Compound, Case, Method, Remark, Result
gas-phase dissociative ionization e⁻ + YH(NEtMe)2 → YH(NEtMe)⁺ (rearranged) + NEtMe + 2 e⁻, -, B2GP-PLYP-D3(BJ)//ωB97X-D3(BJ), not checked against measurements, thermochemical threshold at 0 K 9.10 eV
amorphous indium zinc oxide with an atomic In:Zn ratio of 1:2, "Zn atom (bonded to 4 O at 1.96 to 2.04 Å) (the lower in coupling of 2 such), pristine structure from quench run 4", HSE06 on r2SCAN geometries, such values missed their lab check; a learned potential made the glass, C_Q (e²qQ/h) of ⁶⁷Zn 15.1 MHz
bare β-Si3N4(0001), "C atom (bonded to 3 H and Si, and to Si of the surface) of intact adsorbed SiMe4, coverage 0.67 per nm²", HSE06 ΔSCF on r2SCAN+rVV10 geometries, "its lab check passed, but had no case like this; the surface is metastable, as it has a lower form; at best metastable, as a reacted form is lower", "C 1s BE (vs. E_vac of the adsorbate-free surface, one-point calibration to experiment) 290.37 eV"
OH-terminated m-HfO2(001) (7.6 bridging OH nm⁻²), "Ta atom (in C8H24N4Ta; bonded to 4 N, and to 3 O of the surface) of the adsorbed product of the step O-H* + Ta(NMe2)5 → O-Ta(NMe2)4* + HNMe2, adsorbed at a surface density of 0.95 × 10¹⁴ per cm²", r2SCAN+rVV10, the product may have lower forms, min. Ta-N bond distance 2.03 Å; maximum Ta–N bond length 2.36 Å; min. Ta-O bond length (to surface) 2.05 Å; d_max(Ta–O) to the surface 2.37 Å; height above the topmost non-hydrogen atom of the adsorbate-free surface 1.2 Å
bare Ir(111), "C atom (in C2H5; bonded to 3 H and C; one of 2 alike) of reacted GaEt3 (split into C2H5Ga (on Ir) and 2 × C2H5 (on Ir)), coverage 0.98 per nm²", RPBE ΔSCF on r2SCAN+rVV10 geometries, not checked against measurements; other products may be lower, "C 1s CLS (reference: C bonded to 3 H and C in gas-phase Et3Ga, work function φ of the adsorbate-free surface added) -1.19 eV"
elementary reaction MoCl4(ads) + SiI3(ads) → MoCl3(ads) + SiClI3(ads) on Mo/Si-terminated tetr-MoSi2(110), -, RPBE//rev-vdW-DF2, -, activation energy relative to the separately adsorbed reactants 1.37 eV
a-In2O3, "In atom (bonded to 6 O at 2.12 to 2.41 Å), pristine structure from quench run 6", HSE06 on r2SCAN geometries, "such values missed their lab check, which had only other elements; a learned potential made the glass", ¹¹⁵In quadrupolar coupling constant C_Q 144 MHz
bromellite (BeO), "B-for-O substitution, defects of charge -3 at 1×10²⁰ cm⁻³, no scattering by free electrons or holes, mean over crystal directions", PBEsol (partly with r2SCAN force constants) + T-matrix and Boltzmann transport, the same calculation in r2SCAN missed its lab check on dopants that give free carriers, LTC at 300 K with the defect modelled solely by its mass difference ΔM 347 W/(m·K)